First-principles data

According to HSE06+D3(BJ)//r2SCAN+rVV10, a 6-atom Ir cluster on Si(111), with one CH3 on each top Si atom (lowest form found, unreacted with the surface) (remark: the same calculation in r2SCAN+rVV10 missed its lab check; may include a change of the surface itself; an atom lies within the surface; includes the cost of raising sunken adatoms to the surface; a larger cell may hold a lower, longer shape; rests on an intact structure that is metastable against reacting with the surface) has a −E_form per atom of the adsorbed cluster, relative to isolated adatoms (positive = stable) of -1.71 eV.